Sr6PdAu5 in Cmmm | r2SCAN meta-GGA | DOS(E<sub>F</sub>): 0.62 per eV per atom
CaNi<sub>4</sub>As<sub>2</sub> in #166 | r2SCAN meta-GGA | DOS(E<sub>F</sub>): 0.64 per eV per atom
Sr<sub>3</sub>Ca<sub>5</sub>Mn<sub>8</sub>O<sub>23</sub> in #6 | r2SCAN+U | DOS(E<sub>F</sub>): 0.058 per eV per atom
YTa2Ga4 in I4/mmm | r2SCAN meta-GGA | DOS(E<sub>F</sub>): 0.35 per eV per atom